{"formula": "loss of one H atom from adsorbed CH₂C(CH₂)O to the Ru(101̄5) surface, leaving CH₂C(CH)O* and H*", "xc": "RPBE//rev-vdW-DF2", "remark": "not checked against measurements", "reaction energy at infinite separation of the adsorbed species [eV]": 0.07}
{"formula": "the reaction Cu(acac)2* → Cu(CH3C(O)CHC(CH2)O)(acac)* + H* on Cu(111)", "case": "acac: acetylacetonate", "xc": "r2SCAN+rVV10//rev-vdW-DF2", "remark": "this method puts whole depositions too far uphill", "reaction energy at infinite separation of the adsorbed species [eV]": -0.13}
{"formula": "reaction cyclo[CH2CH2CH2CH2CH]* → cyclo[CH2CH2CH2CHCH]* + H* on Ni/Si-terminated NiSi(010) (axes b < a < c)", "xc": "r2SCAN+rVV10//rev-vdW-DF2", "remark": "not checked against measurements", "reaction energy at infinite separation of the adsorbed species [eV]": -0.68}
{"formula": "unpassivated Mo(110) surface", "case": "reaction C5H5* → C5H4* + H* (ligand's decomposition on a metal; following CpH → C5H5* + H), 1.12 nm² cell", "xc": "rev-vdW-DF2//r2SCAN+rVV10", "remark": "not checked against measurements", "ΔE_rxn [eV]": 0.01, "ΔE to the best-site product found [eV]": -0.27}
{"formula": "dissociation of adsorbed HCO to adsorbed CO and H on Sc/Si-terminated ScSi(010) (unit cell with c < a < b)", "xc": "rev-vdW-DF2", "remark": "not checked against measurements; the program warned about an electronic state", "reaction energy at infinite separation of the adsorbed species [eV]": 0.04}
{"formula": "clean (110) facet of W", "case": "reaction Hf(MeCp)2Me(OMe) → Hf(MeCp)2(OMe)* + Me* (Hf(MeCp)2Me(OMe) = methoxo(methyl)bis(methylcyclopentadienyl)hafnium) at a full inhibitor layer of butanal (bound by butanal → C4H7O* + ½ H2; 4.0 per nm²), 1.48 nm² cell", "xc": "r2SCAN+rVV10", "remark": "not checked against measurements", "energy change of reaction from isolated reactants to adsorbed products [eV]": 1.20}
{"formula": "β-Si₃N₄(0001) with surface group densities of 6.0 nm⁻² (OH) and 6.0 nm⁻² (NH)", "case": "reaction O-H* + Ru(cymene)(chd) → O-Ru(chd)(cymene·H)* (Ru(cymene)(chd) = (1,3-cyclohexadiene)(p-cymene)ruthenium), 1.50 nm² cell", "xc": "HSE06-D3(BJ)//r2SCAN+rVV10", "remark": "not checked against measurements; the slab has a lower form", "reaction energy to the adsorbed products relative to the separated reactants (annealed surface) [eV]": -0.01}
{"formula": "the reaction Al(EtCp)Cl* → Al(EtCp)* + Cl* on Al/Ni-terminated NiAl(110)", "xc": "rev-vdW-DF2", "remark": "this method puts whole depositions too far uphill", "reaction energy at infinite separation of the adsorbed species [eV]": 0.04}
{"formula": "reaction Si2* → 2 Si* on Al-terminated γ-TiAl(110)", "xc": "r2SCAN+rVV10//rev-vdW-DF2", "remark": "not checked against measurements; the slab's lower magnetic state isn't used", "reaction energy at infinite separation of the adsorbed species [eV]": 0.54}
{"formula": "the reaction Al(CH3CH(CH2)CH3)2Br* → Al(CH3CH(CH2)CH3)2* + Br* on Al-terminated Al3Ta(110)", "xc": "r2SCAN+rVV10//rev-vdW-DF2", "remark": "this method puts whole depositions too far uphill", "reaction energy at infinite separation of the adsorbed species [eV]": 0.35}
{"formula": "loss of one F atom from adsorbed RhF₃ to the Rh(111) surface, leaving RhF₂* and F*", "xc": "RPBE//rev-vdW-DF2", "remark": "this method puts whole depositions too far uphill", "reaction energy at infinite separation of the adsorbed species [eV]": 0.10}
{"formula": "surface reaction SiCH₃* + H* → CH₄* + Si* on the Co/Si-terminated CoSi(100) surface", "xc": "rev-vdW-DF2", "remark": "not checked against measurements", "reaction energy at infinite separation of the adsorbed species [eV]": 0.03}
{"formula": "step c-[CH(CH₃)CH₂CH₂CH₂CH₂](ad) → c-[C(CH₃)CH₂CH₂CH₂CH₂](ad) + H(ad) on the Si-terminated (011) facet of PtSi (b < a < c)", "xc": "rev-vdW-DF2", "remark": "not checked against measurements", "reaction energy at infinite separation of the adsorbed species [eV]": -0.98}
{"formula": "reaction SiH₃OH* → SiH₃* + OH* on Ru/Si-terminated CsCl-type RuSi(110)", "xc": "rev-vdW-DF2", "remark": "not checked against measurements", "reaction energy at infinite separation of the adsorbed species [eV]": 0.66}
{"formula": "cleavage of fluorine from surface-bound SiHF₃, with SiHF₂ and F both staying adsorbed, on C54-TiSi₂(111) terminated by silicon", "xc": "r2SCAN+rVV10//rev-vdW-DF2", "remark": "not checked against measurements; a pose with a barely broken bond is lower", "reaction energy at infinite separation of the adsorbed species [eV]": 0.15}
{"formula": "amorphous HfO₂ film surface with an areal OH density of 6.7/nm²", "case": "reaction O-H* + HfI4 → O-HfI3* + HI at a full inhibitor layer of ethanol (bound by EtOH + OH* → C2H5O* + H2O; 5.9 per nm²), less one molecule per cell,, 1.19 nm² cell", "xc": "r2SCAN+rVV10", "remark": "not checked against measurements; one patch of a glass that a learned potential made", "net reaction energy with reactants and products at infinite separation [eV]": 0.66}
{"formula": "the reaction CH3NH2* → CH3NH* + H* on Si-terminated CoSi2(111)", "xc": "RPBE//rev-vdW-DF2", "remark": "not checked against measurements", "reaction energy at infinite separation of the adsorbed species [eV]": -0.09}
{"formula": "the reaction Al(C2H5)2Cl* → Al(C2H5)2* + Cl* on Al-terminated RuAl(100)", "xc": "RPBE//rev-vdW-DF2", "remark": "this method puts whole depositions too far uphill", "reaction energy at infinite separation of the adsorbed species [eV]": 0.31}
{"formula": "(0001)-oriented rhenium with a clean surface", "case": "etch step CCl4(g) → CCl3 (on 2 Re) + Cl (on 3 Re), where the CCl3 is held only through its Cl, with no bond from its C to the surface (CCl4 breaking its C-Cl bond), 1.05 nm² cell", "xc": "rev-vdW-DF2//r2SCAN+rVV10", "remark": "not checked against measurements; a far lower form of the product probably exists", "energy of reaction, separated reactants to product [eV]": -2.02}
{"formula": "H-covered Si(001)-2×1, with its top two layers of Ge", "case": "reaction H* + H* → H2(g) (recombinative desorption; both atoms leave one Ge atom) with both atoms from the first of two neighbouring top atoms that aren't dimerised (GeH-H and GeH-H), 2.36 nm² cell", "xc": "RPBE//r2SCAN+rVV10", "remark": "not checked against measurements", "ΔE_rxn (separated products) [eV]": 0.36, "pre-desorption reaction energy (to adsorbed products) [eV]": 0.85}
{"formula": "the reaction H2O* → OH* + H* on Si-terminated hexagonal MoSi2(10-11)", "xc": "rev-vdW-DF2", "remark": "not checked against measurements", "reaction energy at infinite separation of the adsorbed species [eV]": -1.19}
{"formula": "amorphous SiO₂ film surface with an areal OH density of 4.1/nm²", "case": "reaction O-H* + RuCp2 → O-Ru(C5H5)* + CpH (RuCp2 = bis(cyclopentadienyl)ruthenium), 1.45 nm² cell", "xc": "optB88-vdW//r2SCAN+rVV10", "remark": "not checked against measurements; includes a surface proton's move; one patch of a glass that a learned potential made; the reference surface relaxed to a lower form; the slab has a lower form", "energy change of reaction from isolated reactants to adsorbed products [eV]": 0.21, "net reaction energy with reactants and products at infinite separation [eV]": 1.29, "E_des of the gaseous product [eV]": 1.08}
{"formula": "elementary step Al(N(CH₃)₂)(CH₃)₂* ⟶ Al(CH₃)₂* + N(CH₃)₂* on Al/Sc-terminated Al₃Sc(111)", "xc": "rev-vdW-DF2", "remark": "this method puts whole depositions too far uphill", "reaction energy at infinite separation of the adsorbed species [eV]": 0.20}
{"formula": "the reaction AlH(hfac)* → Al(hfac)* + H* on Ir(111)", "case": "hfac: hexafluoroacetylacetonate", "xc": "r2SCAN+rVV10//rev-vdW-DF2", "remark": "this method puts whole depositions too far uphill; a bond is so stretched that an adsorbate may be little more than its pieces", "reaction energy at infinite separation of the adsorbed species [eV]": 0.12}
{"formula": "the reaction HI* → H* + I* on Al-terminated θ-CuAl2(001) precovered with 13.7 O per nm²", "case": "1.46 nm² cell", "xc": "RPBE//rev-vdW-DF2", "remark": "not checked against measurements; the surface itself rearranges; the layer rearranges into a lower form than its reference; an adsorbed state may be short-lived; the layer has a lower arrangement that the search missed; may include a further rebuilding of the surface", "reaction energy at infinite separation of the adsorbed species [eV]": -2.80}
{"formula": "TiH(NH₂)Cl(a) → TiHCl(a) + NH₂(a), TiN(100), N/Ti termination", "xc": "rev-vdW-DF2", "remark": "this method puts whole depositions too far uphill", "reaction energy at infinite separation of the adsorbed species [eV]": 1.48}
{"formula": "loss of one H atom from adsorbed CH₃CH₂CH to the Pt(111) surface, leaving CH₃CH₂C* and H*", "xc": "RPBE//rev-vdW-DF2", "remark": "not checked against measurements", "reaction energy at infinite separation of the adsorbed species [eV]": -0.75}
{"formula": "step TaBr₅* + Si* → TaBr₄* + SiBr* on TaSi₂(101̄2) with Si termination", "xc": "r2SCAN+rVV10//rev-vdW-DF2", "remark": "this method puts whole depositions too far uphill", "reaction energy at infinite separation of the adsorbed species [eV]": -0.77}
{"formula": "Au(111) with its terrace covered by 0.9 Cl per nm²", "case": "etch step *Au + *Cl → AuCl(g) (the Au is an adatom, and takes Cl from the terrace), 1.16 nm² cell", "xc": "r2SCAN+rVV10", "remark": "not checked against measurements", "reaction energy including product desorption [eV]": 2.55, "energy change of the surface reaction up to the adsorbed products, without desorption [eV]": -0.21, "desorption energy of the volatile product [eV]": 2.76}
{"formula": "the reaction Ir(CH3C(CH2)CH3)F5* → IrF5* + CH3C(CH2)CH3* on Al/Ir-terminated IrAl(110)", "xc": "r2SCAN+rVV10//rev-vdW-DF2", "remark": "this method puts whole depositions too far uphill", "reaction energy at infinite separation of the adsorbed species [eV]": -0.82}
{"formula": "decomposition of surface-bound Al(CH₃)ClI to surface-bound AlClI and CH₃ on aluminum-terminated Al₃Ti(110)", "xc": "RPBE//rev-vdW-DF2", "remark": "this method puts whole depositions too far uphill", "reaction energy at infinite separation of the adsorbed species [eV]": 0.21}
{"formula": "hydroxylated monoclinic ZrO2(-111), with 4.5 bridging OH per nm²", "case": "reaction C4H12NSi* + H2O → C4H13NOSi + H* at a full inhibitor layer of bis(dimethylamino)dimethylsilane (bound by SiMe2(NMe2)2 + H* → SiC4H12N* + C2H7N; 2.3 per nm²), 1.33 nm² cell", "xc": "optB88-vdW//r2SCAN+rVV10", "remark": "r2SCAN+rVV10 missed its lab check on layers' densities and losses", "energy change of reaction from isolated reactants to adsorbed products [eV]": 0.10, "net reaction energy with reactants and products at infinite separation [eV]": 1.29, "reaction energy from the separated reactants to the separated products, with the surface annealed [eV]": 1.13, "E_des of the gaseous product [eV]": 1.19}